formula; space group; system; theory; remark; result
Nb2B3; Cmcm; -; r2SCAN with spin–orbit coupling; not checked against measurements; "ballistic conductance per unit area across the (111) plane 0.727 ×10¹⁵ S/m²; orientation-averaged ballistic conductance per unit area 0.691 ×10¹⁵ S/m²"
amorphous InGaZnO4 (a-InGaZnO4); -; "In atom (bonded to 5 O; to 6 O without the defect; 2.33 Å from the defect) at an O vacancy holding one H (charge +1; as H on metal; the missing O was bonded to 1 In, 1 Ga and 2 Zn; nearest metals Ga at 1.9 Å, In at 2.3 Å, Zn at 2.6 Å, Zn at 3.1 Å and In at 3.6 Å)"; r2SCAN; "not checked against measurements; a learned potential made the glass; includes a lasting rearrangement of the glass; without the cell's charged background, about 0.2 eV higher per unit of positive charge; with the core hole its sign may differ"; "initial-state In 1s binding energy relative to the average for indium in the defect-free film 0.28 eV; initial-state In 1s core-level binding energy shift relative to the same atom in the defect-free structure 0.14 eV"
bare Si(001)-2×1; -; band of the bend of GeH bonded to three Si (2 modes per cell) at the reacting site after the step SiH2Cl2(g) → SiHCl2* + H* (at neighbouring atoms of two dimers in one row (bare Ge and bare Ge)), computational cell 2.4 nm² in area; r2SCAN+rVV10; "not checked against measurements; this method's intensities are noisy on Si and Ge, and weak ones by twofold or more; the product may have lower forms"; IR intensity per cell with the field normal to the surface 0.5 km/mol
C–Rh pair (neutral atoms, isolated); -; most stable electronic state found within the spin-unrestricted approach; scalar-relativistic Hartree-Fock; unlike r2SCAN's; net number of unpaired spins at a separation of 0.2 Å 3
polar orthorhombic (Pca21) HfO2 with Ti on 6.25% of the cation sites; -; stress-free, one quasi-random Hf30Ti2O64 cell; r2SCAN; not checked against measurements; ⟨ε∞⟩ 4.84
bare W(110); -; "surface W atom (bonded to H and 10 W, and to C and Si of the adsorbate; 0.1 Å above the adsorbate-free surface's top heavy atom) beside reacted SiMe3(NHSiMe3) (split into C5H16NSi2 (on W) and CH3 (on W)), coverage 0.88 per nm²"; r2SCAN ΔSCF on r2SCAN+rVV10 geometries; "its lab check passed, but had no case like this; other products may be lower"; "EB(W 4f7/2) (EF = 0, calibrated to one experimental line) 31.21 eV; W 4f7/2 CLS relative to the substrate component -0.18 eV; initial-state W 4f7/2 chemical shift referenced to the substrate signal -0.05 eV; final-state (screening) contribution to the W 4f7/2 binding energy shift from the substrate line -0.13 eV"
Zr substituting for Mo adjacent to V_Te in free-standing monolayer 2H-MoTe2; -; -; rev-vdW-DF2; such values missed their lab check; "donor level (+1/0) above Ev -0.11 eV; donor level (+1/0) below Ec 1.22 eV; (+1/0) charge transition level relative to the vacuum level -5.19 eV; acceptor level (0/−1) above Ev 0.36 eV; acceptor level (0/−1) below Ec 0.75 eV; (0/-1) charge transition level relative to the vacuum level -4.72 eV"
reaction Al(CH3)3Cl* + RuCl3* → Al(CH3)2Cl* + Ru(CH3)Cl3* on the Al-terminated RuAl(100) surface; -; -; rev-vdW-DF2; "this method puts whole depositions too far uphill; an adsorbate has partly split; a bond is so stretched that an adsorbate may be little more than its pieces"; energy of reaction with all species adsorbed separately -0.43 eV
surface reaction CH2NH2_ads → CH2_ads + NH2_ads on NiSi2(111), Si termination; -; -; rev-vdW-DF2; -; "C-N separation at the saddle point for the dissociating bond 2.20 angstrom; transition-state imaginary-mode wavenumber with immobile slab atoms, sign dropped 362 1/cm; Bader charge on the adsorbate in the transition state (net) -1.11 e; ZPE correction to Ea,fwd -0.10 eV"
fluorinated α-Al2O3(0001) with 10.2 F/nm²; -; reaction Al* + 3 F* + HCOOH(g) → Al vacancy + AlF2(HCOO)(g) + HF(g) at a top Al atom (originally bonded to 3 F and 3 O), rebuilt surface geometry, in-plane cell area 1.37 nm²; RPBE//r2SCAN+rVV10; "r2SCAN+rVV10 missed its lab check on which materials etch; the starting site has a lower form; the surface has many rebuilt forms, and lower ones may exist"; energy change of the overall reaction per etched atom 2.67 eV
gaseous MoSF; -; name: fluorosulfidomolybdenum; binary-encounter-Bethe (BEB) theory on Hartree-Fock orbitals with an ωB97M-V threshold; "not checked against measurements; Hartree-Fock's electronic state may differ from DFT's"; "peak electron-impact total ionization cross section (TICS) 8.84 Å²; E(σ_max) for electron-impact ionization 76 eV"
LaAu2; P6/mmm; r2SCAN structure; r2SCAN + Boltzmann transport with a constant mean free path; "this method missed its lab check; the lattice has imaginary phonons at 295 K in one or more functionals; the bands' parts of the mean Hall coefficient nearly cancel, so unequal scattering could change even its sign"; "low-field ordinary Hall constant at 295 K for a field applied along the a direction (positive if hole-like) 0.907 ×10⁻¹⁰ m³/C; ordinary part of the weak-field Hall coefficient at 295 K for H//c (RH < 0 if electron-like) 0.814 ×10⁻¹⁰ m³/C; ordinary ⟨RH⟩ (295 K, B → 0, orientation average) 0.876 ×10⁻¹⁰ m³/C"